Calculated properties

[r2SCAN-D4//ωB97X-D3(BJ)] dissociative electron capture by gaseous ReOF to give ReO + F⁻ (remark: not checked against measurements; a ground state's spin is unsure; lacks the spin-orbit correction): thermodynamic threshold (T = 0 K) = 2.84 eV
[ωB97M-V//ωB97X-D3(BJ)] the gas-phase dissociation SeH(vinyl) → Se(vinyl) + H (remark: not checked against measurements): bond dissociation energy (BDE) at 0 K = 3.05 eV
[G0W0 from r2SCAN + r2SCAN relaxation energies] ScAl7N8 (Cm), Sb on Al's site, an ordered alloy, on the 2a site with 4 N neighbours at a mean 1.91 Å (remark: a charge may not be stable; the host's gap may be too narrow; not converged with the cell's size; not checked against measurements): (+2/+1) defect level above the top of the valence band = 3.17 eV, (+1/0) defect level above the top of the valence band = 3.16 eV
[detailed balance with unit sticking on optB88-vdW//rev-vdW-DF2] Co(EtCp)2 adsorbed on Si-terminated CoSi2(111) (remark: the same calculation in rev-vdW-DF2 missed its lab check on binding energies): base-10 logarithm of the desorption rate constant in s⁻¹ at 200 °C = -0.1, base-10 logarithm of the desorption rate constant in s⁻¹ at 300 °C = 3.3, base-10 logarithm of the desorption rate constant in s⁻¹ at 400 °C = 5.6
[HISS] germanium-I, complex of a hydrogen interstitial defect and substitutional tin (H(i)–Sn(Ge)), spin-polarized, total moment 0 μB at charge state +1 and 1 μB at charge state 0, not the lowest-energy structure but a metastable one at charge state 0 (remark: one charge is never the lowest (negative U); the pair isn't bound at some charges; such values missed their lab check): reorganisation energy λ for q = +1, starting at the q = 0 equilibrium geometry = 0.06 eV, dimensionless Huang–Rhys coupling constant S for the defect relaxing in charge state +1 from its charge 0 geometry = 3.8, ħω_eff, charge state q = +1, along the +1/0 configuration coordinate = 16 meV, ħω_eff, charge state q = 0, along the +1/0 configuration coordinate = 16 meV, photoluminescence linewidth at 0 K for recombination of a valence-band hole with the defect in charge state 0 = 0.08 eV
[harmonic transition-state theory on optB88-vdW//rev-vdW-DF2] the reaction Si2H6* → 2 SiH3* on Si-terminated C54-TiSi2(111) precovered with 4.4 CH3CH(CH3)O per nm², 1.36 nm² cell (remark: the same calculation in rev-vdW-DF2 missed its lab check on clean surfaces' barriers; the surface itself rearranges; the layer rearranges into a lower form than its reference; an adsorbed state may be short-lived; the layer has a lower arrangement that the search missed; counts from the reactant's rearranged layer; the top may be too high, as its layer is in a higher form than the reactant's; the search may have missed a lower arrangement of the layer; only an estimate, as no saddle converged): log₁₀ of the forward rate constant kf (s⁻¹) at 200 °C = -7.6, log₁₀ of the forward rate constant kf (s⁻¹) at 300 °C = -4.7, log₁₀ of the forward rate constant kf (s⁻¹) at 400 °C = -2.7
[r2SCAN+rVV10] O-site vacancy at the (010)-plane 180° domain wall in Pca2₁ orthorhombic Hf0.5Zr0.5O2, with the tetragonal pattern kept and the polar layers in register, cations ordered in planes that alternate along c, at +1% biaxial strain across the polar axis, charge +2, defect at (0.25, 0.75, 0.25) of the non-polar parent's cell, 3-fold O site, one defect per 53 Å² of wall (remark: not checked against measurements; the periodic cell distorts the wall's potential step; uncorrected for its images' field, which can attract the wall): unsigned energy difference of the defect between the two domains = 0.016 eV
[a collision-limit estimate on r2SCAN-D4//PBE0-D3(BJ)] gas-phase reaction LaCp2(hmds) → LaCp2 + hmds, hmds: bis(trimethylsilyl)amido (remark: not checked against measurements): log10 k∞ (s⁻¹), upper bound, 200 °C = -27.6, log10 k∞ (s⁻¹), upper bound, 300 °C = -19.1, log10 k∞ (s⁻¹), upper bound, 400 °C = -13.1
[rev-vdW-DF2] the reaction AlH(Me-amd)* → AlH* + Me-amd* on Rh(111), Me-amd: N,N'-dimethylacetamidinate (remark: DFT didn't follow the whole path): d(Al–N) at the transition state for the bond being cleaved = 2.00 Å, magnitude of the TS imaginary frequency with the slab atoms held fixed = 139 cm⁻¹, net charge on the adsorbate at the saddle point (Bader partitioning) = 0.80 e, ZPE correction to Ea,fwd = -0.01 eV
[HSE06] diamond cubic Si (Fd-3m), B on Si's site next to N on Si's site, charge -1, spin 1/2, about C3v symmetry, nucleus: Si with 4 Si at 2.36 Å, 5.59 Å from the atom with the most spin, mean of 3 alike (remark: sensitive to the k-mesh; the isotropic part lacks core polarization): Si-29 contact hyperfine constant = -29.1 MHz, b(²⁹Si) (A∥ = a + 2b) = -1.56 MHz
[LAK on r2SCAN geometries] amorphous In-Ga-Zn-O (In:Ga:Zn = 5:1:6), O atom (neighbours Ga at 1.86 Å (which has 4 O), Zn at 2.03 Å (3 O), In at 2.15 Å (6 O), Zn at 2.45 Å (5 O); 3.5 Å from the defect) at an O vacancy holding one H (charge -1; as H on metal; the missing O was bonded to 2 In and 2 Zn; nearest metals Zn at 1.8 Å, In at 2.0 Å, Zn at 2.3 Å, In at 2.7 Å and In at 3.7 Å) (remark: such values missed their lab check; a learned potential made the glass; it may ionize in a larger cell; metals trap two of the electrons, and in HSE06 such forms are almost never as stable as charge +1): ¹⁷O NMR quadrupolar coupling parameter C_Q = 4.01 MHz, EFG tensor asymmetry = 0.75
[r2SCAN+rVV10] β-Si3N4(0001) surface with 6.0 NH2 groups and 6.0 NH groups per nm², etch step (*N)2(*NH)SiH + HCl(g) → (*N)2(*NH)SiCl + H2(g) (HCl replacing H), cell area 1.50 nm²: Si-Cl distance at the transition state (a bond that the reaction forms) = 2.71 Å, H-H distance at the transition state (a bond that the reaction forms) = 0.81 Å, chlorine–hydrogen separation in the transition state for the bond that breaks = 1.99 Å, silicon–hydrogen separation in the transition state for the bond that breaks = 1.83 Å, lower limit of the transition-state imaginary vibrational frequency = 298 cm⁻¹